Simulation summary

According to r²SCAN+rVV10, the reaction Sb(CH3)3(g) → Sb(CH3)2* + CH3* (dissociative adsorption; Sb(CH3)2 goes to the As atom and CH3 to the Ga atom) at two top atoms that face each other across a trough (bare Ga and bare As) on clean GaAs (110) facet (1.35 nm² supercell) has a product-state bond length of the newly formed Sb–As bond of 2.65 Å and a product-state bond length of the newly formed C–Ga bond of 1.97 Å.